First-principles data

Calculations on La$_{4}$Rh$_{4}$InPb (C2/m, No. 12) with DFT-r2SCAN yield a DOS near E$_{F}$ (about ±0.2 eV) of 0.662 states/eV per atom.

Calculations on Zr3MoC4 (R-3m) with vdW-DF-cx yield a DOS near E$_{F}$ (about ±0.2 eV) of 0.258 states/eV per atom.

With r2SCAN+rVV10, we obtain for PdPtCu$_{2}$O$_{4}$ (P2/m, No. 10) a DOS near E$_{F}$ (about ±0.2 eV) of 0.737 states/eV per atom.

Calculations on MnFePtNi$_{5}$ (Amm2, No. 38) (uniaxial strain ∥ [100]: +3%) with DFT-r2SCAN yield a DOS near E$_{F}$ (about ±0.2 eV) of 0.459 states/eV per atom, a spin polarisation near the Fermi level of -38.00 % and a highest spin moment of any atom of 3.698 μB.